crystal; system; theory; remark; result
As(OEt)3 adsorbed on α-cristobalite SiO2(101) with 4.9 single silanols per nm²; coverage 0.61 per nm², intact; ωB97M-V//r2SCAN+rVV10; the same calculation in r2SCAN+rVV10 missed its lab check; energy of adsorption, negative when adsorption is favorable -1.18 eV
adsorbed C2H2 on amorphous Al2O3 at an OH coverage of 7.2 groups per nm²; coverage 0.90 per nm², intact; RPBE-D3//r2SCAN+rVV10; "not checked against measurements; one small patch, and a learned potential made the glass; the surface is metastable, as it has a lower form; at best metastable, as a reacted form is lower in r2SCAN+rVV10"; energy of adsorption, negative when adsorption is favorable -0.41 eV
atomic N adsorbed on hydroxylated monoclinic HfO2(-111), with 2.3 terminal OH, 2.3 bridging OH and 2.3 H2O per nm²; coverage 0.76 per nm²; RPBE-D3//r2SCAN+rVV10; "not checked against measurements; at best metastable, as a reacted form is lower in r2SCAN+rVV10; a bond of the surface opens"; "energy of adsorption, negative when adsorption is favorable -1.67 eV; adsorption energy referenced to half a gas-phase N2 molecule 3.39 eV"
Hf(OiPr)4 adsorbed on Si(100)-(2×1), with one OH and one H on each dimer, and every OH on the same side of the row; coverage 0.42 per nm², intact; r2SCAN+rVV10; "not checked against measurements; counts from the monomer, though the vapour can be largely dimers"; energy of adsorption, negative when adsorption is favorable -1.44 eV
ClF3 adsorbed on Ru(0001), with a full layer of H in fcc hollows; coverage 0.99 per nm², intact; r2SCAN+rVV10; "not checked against measurements; at best metastable, as a reacted form is lower in r2SCAN+rVV10"; energy of adsorption, negative when adsorption is favorable -0.50 eV